{"formula": "CsRbNpO₄", "sg": "I4mm, no. 107", "xc": "DFT (r2SCAN)", "Np–O nearest-neighbor distance [Å]": 1.90, "Rb–O nearest-neighbor distance [Å]": 3.02, "Cs–O nearest-neighbor distance [Å]": 3.04}
{"formula": "SrIn₂NpF₈", "sg": "Pmmm, no. 47", "xc": "r2SCAN+U", "In 5s orbital occupancy per atom": 1.8, "band center ε_5s − E_VBM of occupied In states [eV]": -1.72, "In 5p orbital occupancy per atom": 0.5, "band center ε_5p − E_VBM of occupied In states [eV]": -4.29, "Np 6d orbital occupancy per atom": 1.1, "band center ε_6d − E_VBM of occupied Np states [eV]": -5.93}
{"formula": "Ti₄PdSi", "sg": "P4/mcc, no. 124", "xc": "DFT (r2SCAN)", "L* (CIELAB colour)": 77, "CIELAB a*": 4, "b*": 1, "C*_ab": 4}
{"formula": "Fe3(PO4)2·4H2O", "sg": "P21/c", "xc": "r2SCAN+U", "m_e* [m_e]": 29.00}